* ordered Mg$_{0.5}$Cd$_{0.5}$Te [P-4m2], +2.4% (001) biaxial strain: PET-OMAD-S+D3(BJ) (machine-learned potential) strain energy 3.604 meV atom⁻¹, average in-plane stress (σ$_{xx}$ + σ$_{yy}$)/2 (tensile > 0) 0.764 GPa
* CaPd$_{3}$B [P4mm], under +3% shear between [001] and [110]: PET-OMat-S (machine-learned potential) strain energy 0.159 meV atom⁻¹, shear component of the stress tensor 0.097 GPa
* CdI2-type HfS$_{2}$, ε = +3.6% along [1-100], all other strain components zero: r²SCAN+D3(BJ) strain energy 12.86 meV atom⁻¹, tension-positive uniaxial stress 5.161 GPa
* rocksaline MgMoN$_{2}$, ε = +2% along [0001], all other strain components zero: vdW-DF-C09 strain energy 6.237 meV atom⁻¹, tension-positive uniaxial stress 10.21 GPa
* Ga$_{4}$Al$_{3}$P$_{3}$Sb$_{4}$ [R3m], under +6.75% shear between [0001] and [1-100]: LDA strain energy 12.29 meV atom⁻¹, shear component of the stress tensor 2.430 GPa
* 2H-MoTe$_{2}$ [P6$_{3}$/mmc], -1% (0001) biaxial strain: r²SCAN+rVV10 strain energy 2.696 meV atom⁻¹, average in-plane stress (σ$_{xx}$ + σ$_{yy}$)/2 (tensile > 0) -1.595 GPa
* Rb$_{2}$HgGeSe$_{4}$ [I-42m], (100) biaxial strain, ε$_{∥}$ = -1.5%, ε$_{⊥}$ = 0: r2SCAN strain energy 2.786 meV atom⁻¹, average in-plane stress (σ$_{xx}$ + σ$_{yy}$)/2 (tensile > 0) -1.019 GPa
* rhombohedral BaBiO$_{3}$, ε = +1.6% along [0001], all other strain components zero: PBEsol strain energy 2.130 meV atom⁻¹, tension-positive uniaxial stress 2.551 GPa